Simulation summary

Task: estimate the PBEsol result for 4H-SiC(10-10) (H-capped slab of thickness 5.3 Å).
Answer: E_vac − E_VBM 5.1 eV

Task: estimate the PBE result for the (11-20) surface of Pb3SSeTe [P3m1] (8.9 Å film).
Answer: E_vac − E_VBM 4.8 eV

Q: What does PBEsol+D3(BJ) give for a two-dimensional structure of In1 Se1 [R3m] (1L)?
A: The E_vac − E_VBM is 6.0 eV.

Task: estimate the optB88-vdW result for a two-dimensional structure of Pt1 S2 [P-3m1] (N = 2 layers).
Answer: E_vac − E_VBM 6.0 eV

Q: What does PBEsol give for polar orthorhombic ZrO2(100) (thickness t = 5.3 Å) (remark: doubtful: a label or description may not fit the structure that was computed)?
A: The E_vac − E_VBM is 7.4 eV.

Task: estimate the PBEsol result for the (001) surface of θ-Al2O3 [C2/m] (21.9 Å film).
Answer: E_vac − E_VBM 6.6 eV

Q: What does PBEsol give for Lu1 Nb1 O4(001) [P2/c] (thickness t = 10.4 Å)?
A: The E_vac − E_VBM is 7.3 eV.

Q: What does r²SCAN give for ordered CdS0.5Se0.5(11-20) [R-3m] (thickness t = 4.0 Å)?
A: The E_vac − E_VBM is 5.6 eV.

Task: estimate the PBE+D3 result for Be1 P2 Si1(11-20) [R3m] (thickness t = 10.8 Å).
Answer: E_vac − E_VBM 5.1 eV

Task: estimate the PBE+D3 result for As1 Hg1 K1(11-20) [P63/mmc] (thickness t = 4.5 Å).
Answer: E_vac − E_VBM 2.8 eV

Task: estimate the r2SCAN+D3(BJ)-ATM result for a slab cut parallel to the (010) plane of Hg2 Te3 Zn1 (t_film ≈ 13 Å, surface ∥ parent {110}_cubic, outermost Te → Se).
Answer: E_vac − E_VBM 5.2 eV

Q: What does revPBE give for the (11-20) surface of GaAlN2 [P3m1] (6.3 Å film)?
A: The E_vac − E_VBM is 5.7 eV.

Task: estimate the HSEsol result for Si5 Sn1(11-20) [P3m1] (H-capped slab of thickness 6.0 Å).
Answer: E_vac − E_VBM 5.3 eV

Q: What does LDA give for a two-dimensional structure of 2H-MoTe2 [P63/mmc] (N = 4 layers)?
A: The E_vac − E_VBM is 5.0 eV.
In experiments on MoTe2 (P63/mmc), the ionisation energy is 4.9 eV ((0001) face, photoemission).

Q: What does PBE give for In1 O2 S2 Ta1(100) [Cmmm] (thickness t = 6.8 Å)?
A: The E_vac − E_VBM is 7.2 eV.

Task: estimate the LDA result for Al2 S3(0001) [R-3c] (thickness t = 5.4 Å).
Answer: E_vac − E_VBM 6.1 eV

Q: What does HSE03 give for a sheet of 2H-SnS2 [P-3m1] (1 layer)?
A: The E_vac − E_VBM is 7.2 eV.
In experiments on SnS2 (P-3m1), the ionisation energy is 6.44 eV (single crystal, 300 K, slight surface contamination, possible band bending, XPS).

Q: What does PBE give for the (101) surface of InTe [I4/mcm] (8.1 Å film)?
A: The E_vac − E_VBM is 4.2 eV.

Task: estimate the LDA result for ordered Hf0.5Zr0.5O2(010) [Pc] (thickness t = 15.1 Å).
Answer: E_vac − E_VBM 7.2 eV

Task: estimate the r²SCAN result for Si2 Sn1(010) [Imm2] (H-capped slab of thickness 6.1 Å).
Answer: E_vac − E_VBM 5.0 eV

Q: What does PBE+D3(BJ) give for a two-dimensional structure of Ag1 Bi1 P2 Se6 [R-3] (N = 3 layers) (remark: doubtful)?
A: The E_vac − E_VBM is 5.6 eV.

Task: estimate the r2SCAN+rVV10 result for a two-dimensional structure of Br4 Nb2 S3 Se1 [Cm] (1L).
Answer: E_vac − E_VBM 5.9 eV

Q: What does HSE06@PBE give for Ge1 Hf1 O4(100) [Cmmm] (thickness t = 6.6 Å)?
A: The E_vac − E_VBM is 9.4 eV.

Q: What does HSE03 give for C2 Si1 Ti1(11-20) [R3m] (thickness t = 8.0 Å)?
A: The E_vac − E_VBM is 4.5 eV.